Computed values

[GGA-PBEsol] RbKMnF6 (space group F-43m): volume = 16.1 Å³ per atom
[LDA] rhombohedral TaSe2H (space group R3m, rhombohedral): hole mass (harmonic mean over directions) = 1.325 m_e
[r²SCAN] orthorhombic Co5PdNi6 (010) (space group Cmmm, orthorhombic), slab thickness = 5.2 Å: mean distance to the nearest neighbour = 2.465 Å, distance between the film's outermost nuclei = 3.672 Å, shortest distance between two atoms = 2.441 Å
[r²SCAN] monoclinic La4Y2C3Se3 (space group C2/m, monoclinic): density = 5.964 g/cm³, mean distance to the nearest neighbour = 2.726 Å, lattice constant a = 6.841 Å, lattice constant b = 11.89 Å, lattice constant c = 7.269 Å, β of the conventional cell = 108.6 °
[HSE06] Sc4Zr5 (space group I4/mmm), Mo substituting for Zr (next to 4 Sc and 8 Zr), 1 in 15: density of states within about 0.4 eV of the Fermi level = 1.049 states/eV per atom
[r²SCAN] monoclinic La8As3PSe4 (space group C2, monoclinic): density of states within about 0.4 eV of the Fermi level = 0.410 states/eV per atom, energy of mixing from La2AsSe and La2PSe in the C2/c structure = 0.479 meV/atom
[r²SCAN+SOC] orthorhombic SrAu3Sn3 (space group Pmmn, orthorhombic), neutral Au monovacancy (6-fold site), vs. pure elements, 28 atoms/cell (remark: doubtful: it includes the strain energy of another functional's geometry): formation energy = 0.67 eV
[PBEsol+SOC] orthorhombic PuPt (001) (space group Cmcm, orthorhombic), slab thickness = 4.2 Å: density of states within about 0.2 eV of the Fermi level = 3.756 states/eV per atom, largest spin moment on one atom = 4.812 μB, largest orbital moment on one atom, in size = 2.952 μB
[rMS-RPBEl] tetragonal Mg4ZnGa (110) (space group P4/mmm, tetragonal), slab thickness = 11.5 Å: work function = 3.74 eV
[r²SCAN] hexagonal Ti4AuInC2 (11-20) (space group P-6m2, hexagonal), slab thickness = 6.1 Å: surface energy = 2.16 J/m²
[GGA-PBEsol] monoclinic Ba6Zn3InGe4 (space group C2, monoclinic): volume = 30.5 Å³ per atom
[GGA-PBEsol] tetragonal ordered Rb0.8K0.2I (space group I4/mmm, tetragonal): hole mass (harmonic mean over directions) = 1.096 m_e, shear modulus (Hill average) = 5.41 GPa, Young's modulus (Hill average) = 13.98 GPa, elastic constant C11 = 18.19 GPa, elastic constant C12 = 12.46 GPa
[HSE06] tetragonal ZnRu7Si8 (space group I4/mmm, tetragonal), closely spaced impurity pair (remark: doubtful: it includes the strain energy of another functional's geometry): interaction energy of the pair (negative for attraction) = -0.271 eV
[r²SCAN+SOC] IrGaGe2 (space group Cmcm), (010) surface, 12.8 Å film: work function = 4.70 eV
[LDA] BaCaAsF, (101) film, about 8 Å thick (on the ordered crystal's own axes): calculated band gap = 1.33 eV
[HSE06] CaMg2Rh (space group Cmcm), neutral Ca vacancy, 32-atom cell, from the pure elements (remark: doubtful: it includes the strain energy of another functional's geometry): formation energy = 2.51 eV
[PET-OMat-S (machine-learned potential)] orthorhombic Zr2TiPt4Si4 (space group Immm, orthorhombic): bulk modulus = 179 GPa
[DD-PBE0] rhombohedral MgCd5S6 (space group R3, rhombohedral): calculated widest gap near the Fermi level = 2.828 eV, calculated gap between filled and empty levels = 2.828 eV
[r²SCAN] monoclinic Sc2Cu2Zn3 (100) (space group C2/m, monoclinic), slab thickness = 12.5 Å: work function = 3.47 eV
[PET-OMat-S (machine-learned potential)] tetragonal HfMn4P2 (space group P42/mnm, tetragonal): bulk modulus = 190 GPa
[r²SCAN+rVV10] LuHCl, O-for-H substitution in a sheet, 1 out of 8 (remark: doubtful: the moment doesn't fit the electron count, so bands are partly filled on this k-mesh): net spin moment of the cell = 0.556 μB, largest spin moment on one atom = 0.030 μB
[PET-OMAD-S (machine-learned potential)] δ′-Ti2N (space group I41/amd), W substituting for Ti, 1 in 20: substitution energy = 1.57 eV
[GGA-PBEsol] Mg3PtPd2 (space group P4/mmm): volume = 15.4 Å³ per atom
[rVV10] orthorhombic ordered Sc0.75Ga0.25N (space group Pmmm, orthorhombic), Zr-for-Sc substitution (site 3 of 4), 16.7% Zr substitution: calculated widest gap near the Fermi level = 0.238 eV, calculated gap between filled and empty levels = 0.000 eV
[SevenNet-0 (machine-learned potential)] ScZr2N3 (space group P-3m1): shear modulus (Hill average) = 106.1 GPa, Young's modulus (Hill average) = 278.3 GPa, elastic constant C11 = 380.9 GPa, elastic constant C12 = 171.7 GPa, elastic constant C13 = 186.6 GPa, elastic constant C33 = 360.9 GPa
[GGA-PBEsol] half-Heusler TiPtGe, Zn-for-Ti substitution, 1 out of 8: calculated widest gap near the Fermi level = 0.628 eV, calculated gap between filled and empty levels = 0.000 eV
[HSE06] monoclinic Ba2SrReO6 (010) (space group C2/m, monoclinic), slab thickness = 6.0 Å: calculated band gap = 0.00 eV
[r²SCAN+SOC] Ge5S2Se2Te (space group R3m): calculated band gap = 0.24 eV
[rVV10] monoclinic ordered PtS0.25Se1.5Te0.25 (space group Cm, monoclinic) (remark: doubtful): density of states within about 0.4 eV of the Fermi level = 0.289 states/eV per atom
[GGA-PBEsol] trigonal CsNa2Bi (space group P-3m1, trigonal), neutral Na monovacancy (11-fold site), vs. pure elements, 32 atoms/cell: formation energy = 1.40 eV
[GGA-PBEsol] CaEuGeAs2 (space group Cm): density = 5.737 g/cm³, mean distance to the nearest neighbour = 2.701 Å, lattice constant a = 19.00 Å, lattice constant b = 4.016 Å, lattice constant c = 6.288 Å, β of the conventional cell = 90.06 °
[HLE17] beta-PdCu: density of states within about 0.4 eV of the Fermi level = 0.326 states/eV per atom